Computed values

When the rhombohedral bismuth tin selenide Bi2Sn3Se6 (0001) surface in R-3m is calculated with r²SCAN+rVV10, the ionization energy is 5.39 eV.
When the rhombohedral K2Sn2O3 (0001) surface is calculated with r²SCAN+rVV10, the ionization energy is 2.90 eV.